First-principles data

| crystal | system | theory | remark | peak cross-section of the O K-edge absorption (1st of 2 peaks) [Mb] | peak cross-section of the O K-edge absorption (2nd of 2 peaks) [Mb] |
|---|---|---|---|---|---|
| amorphous InGaZnO4 (cooled at 270 K/ps) | O atom (neighbours Zn at 1.92 Å (which has 4 O), In at 2.08 Å (6 O), In at 2.09 Å (5 O)), defect-free, quenched sample 5, rearranged to a lower form, 1 eV broadening, energy scale calibrated to ZnO's measured peak | r2SCAN with half a core hole | not checked against measurements; a learned potential made the glass | 0.93 | 1.01 |